Simulation summary

Crystal; System; Theory; Remark; Result
amorphous indium gallium zinc oxide with an atomic ratio of In:Ga:Zn = 10:1:1; "In atom (bonded to 6 O; 3.56 Å from the defect) at an O vacancy holding two H (charge +2; as one H on metal and a hydroxyl; the missing O was bonded to 2 In and 1 Ga; nearest metals Ga at 1.8 Å, In at 2.0 Å, In at 2.3 Å, In at 3.2 Å and In at 3.5 Å)"; LAK on r²SCAN geometries; "such values missed their lab check, which had only other elements; a learned potential made the glass"; C_Q (e²qQ/h) of ¹¹⁵In 156 MHz
glassy In₂O₃; In atom (bonded to 5 O at 2.07 to 2.24 Å), no defects, quench #7; HSE06 on r²SCAN geometries; "such values missed their lab check, which had only other elements; a learned potential made the glass"; C_Q (e²qQ/h) of ¹¹⁵In 201 MHz
amorphous In-Ga-O with In:Ga = 3:1; "In atom (bonded to 5 O; to 6 O without the defect; 2.26 Å from the defect) at an O vacancy (charge 0; the missing O was bonded to 3 In; nearest metals In at 1.6 Å, In at 1.8 Å, In at 2.3 Å, Ga at 3.6 Å and In at 3.8 Å)"; HSE06 on r²SCAN geometries; "such values missed their lab check, which had only other elements; a learned potential made the glass"; C_Q (e²qQ/h) of ¹¹⁵In 210 MHz
amorphous In-Zn oxide (In:Zn = 1:1); In atom (bonded to 4 O at 2.03 to 2.13 Å), defect-free, quenched sample 6; HSE06 on r²SCAN geometries; "such values missed their lab check, which had only other elements; a learned potential made the glass"; C_Q (e²qQ/h) of ¹¹⁵In -342 MHz
amorphous In-Zn-O with In:Zn = 5:1; "In atom (bonded to 6 O; 3.58 Å from the defect) at an O vacancy (charge +2; the missing O was bonded to 4 In; nearest metals In at 1.8 Å, In at 2.4 Å, In at 2.9 Å, In at 3.0 Å and Zn at 3.2 Å)"; LAK on r²SCAN geometries; "such values missed their lab check, which had only other elements; a learned potential made the glass"; C_Q (e²qQ/h) of ¹¹⁵In -204 MHz
amorphous indium gallium zinc oxide with an atomic ratio of In:Ga:Zn = 4:1:1; In atom (bonded to 5 O at 2.05 to 2.24 Å), no defects, quench #7; DFT (r2SCAN); "such values missed their lab check, which had only other elements; a learned potential made the glass"; "C_Q (e²qQ/h) of ¹¹⁵In 110 MHz; quadrupolar asymmetry 0.87"
amorphous In-Zn-O with In:Zn = 2:1; "In atom (bonded to 4 O and 1 H; to 5 O without the defect; 2.04 Å from the defect) at an O vacancy holding two H (charge +2; as one H on metal and a hydroxyl; the missing O was bonded to 1 In and 2 Zn; nearest metals Zn at 1.7 Å, In at 2.1 Å, Zn at 2.5 Å, In at 3.4 Å and In at 3.5 Å)"; HSE06 on r²SCAN geometries; "such values missed their lab check, which had only other elements; a learned potential made the glass"; C_Q (e²qQ/h) of ¹¹⁵In 254 MHz
amorphous In-Ga-O with In:Ga = 1:2; "In atom (bonded to 5 O; 3.80 Å from the defect) at an O vacancy (charge +2; the missing O was bonded to 2 In and 2 Ga; nearest metals Ga at 2.3 Å, In at 2.4 Å, Ga at 2.4 Å, In at 2.4 Å and Ga at 3.3 Å)"; HSE06 on r²SCAN geometries; "such values missed their lab check, which had only other elements; a learned potential made the glass"; C_Q (e²qQ/h) of ¹¹⁵In -82 MHz
amorphous In-Ga-Zn oxide (In:Ga:Zn = 2:3:1); "In atom (bonded to 6 O; 3.48 Å from the defect) at interstitial H (charge -1; as a hydroxyl; nearest metals Ga at 2.6 Å, Ga at 2.6 Å, Ga at 2.8 Å, Ga at 3.4 Å and Zn at 3.4 Å)"; HSE06 on r²SCAN geometries; "such values missed their lab check, which had only other elements; a learned potential made the glass; it may ionize in a larger cell; metals trap two of the electrons, and in HSE06 such forms are almost never as stable as charge +1"; C_Q (e²qQ/h) of ¹¹⁵In 217 MHz
amorphous In-Ga-O with In:Ga = 2:1; In atom (bonded to 5 O at 2.11 to 2.28 Å), no defects, quench #4; HSE06 on r²SCAN geometries; "such values missed their lab check, which had only other elements; a learned potential made the glass"; C_Q (e²qQ/h) of ¹¹⁵In 213 MHz
amorphous indium gallium zinc oxide with an atomic ratio of In:Ga:Zn = 3:1:1; "In atom (bonded to 6 O; 4.00 Å from the defect) at an O vacancy holding two H (charge 0; as two H on metals; the missing O was bonded to 3 In and 1 Zn; nearest metals In at 2.1 Å, In at 2.1 Å, Zn at 2.3 Å, In at 2.5 Å and Zn at 2.9 Å)"; DFT (r2SCAN); "such values missed their lab check, which had only other elements; a learned potential made the glass"; "C_Q (e²qQ/h) of ¹¹⁵In -407 MHz; quadrupolar asymmetry 0.07"
amorphous In-Ga-Zn oxide (In:Ga:Zn = 2:1:3); "In atom (neighbours O at 2.08, 2.08, 2.15, 2.23 and 2.25 Å; nearest metal Ga at 2.91 Å; 2.35 Å from the defect) at an O vacancy (charge +2; the missing O was bonded to 2 In and 1 Zn; nearest metals In at 2.3 Å, In at 2.5 Å, Zn at 2.8 Å, Ga at 2.9 Å and Ga at 3.0 Å)"; LAK on r²SCAN geometries; "such values missed their lab check, which had only other elements; a learned potential made the glass"; "C_Q (e²qQ/h) of ¹¹⁵In -234 MHz; quadrupolar asymmetry 0.30"
amorphous In-Zn-O with In:Zn = 1:5; "In atom (bonded to 5 O; 3.19 Å from the defect) at interstitial H (charge +1; as a hydroxyl; nearest metals Zn at 2.4 Å, Zn at 2.6 Å, Zn at 2.6 Å, Zn at 2.8 Å and Zn at 2.9 Å)"; DFT (r2SCAN); "such values missed their lab check, which had only other elements; a learned potential made the glass; includes a lasting rearrangement of the glass"; "C_Q (e²qQ/h) of ¹¹⁵In -165 MHz; quadrupolar asymmetry 0.14"
amorphous indium gallium zinc oxide with an atomic ratio of In:Ga:Zn = 1:4:1; "In atom (bonded to 5 O; 3.00 Å from the defect) at interstitial H (charge -1; as H on metal; nearest metals In at 1.8 Å, In at 3.0 Å, Ga at 3.1 Å, Ga at 3.2 Å and Ga at 3.2 Å)"; HSE06 on r²SCAN geometries; "such values missed their lab check, which had only other elements; a learned potential made the glass; usually not the lowest form at this charge; includes a lasting rearrangement of the glass"; C_Q (e²qQ/h) of ¹¹⁵In 313 MHz